Computed values

Q: What does rev-vdW-DF2 give for telluronevskite (Bi$_3$Se$_2$Te)?
A: The atomic volume is 32 Å³/atom.

Task: estimate the hybrid DFT (HSE06) result for Ba$_2$BrH$_3$ (space group #164).
Answer: computed E$_{gap}$ 3.1 eV

Task: estimate the HSE06 with spin-orbit coupling result for tetragonal AsCu$_3$S$_4$.
Answer: difference between the direct and fundamental band gaps (HSE06+SOC) 0.14 eV and E$_g$(HSE06) − E$_g$(HSE06+SOC) 0.01 eV

Q: What does DFT (r2SCAN) give for the (31-1) surface of HfZrC (space group C2/m)?
A: The γ$_{surf}$ is 1.9 J/m2.